Calculated properties

Within DFT-PBE, the orthorhombic OsRuB4 (110) surface in Pmm2 (film thickness 12.2 Å) is found to have a calculated band gap of 0.00 eV. the rhombohedral PbCdSeTe (11-20) surface in R3m (film thickness 8.7 Å) was studied in revPBE, where its calculated band gap equals 1.72 eV.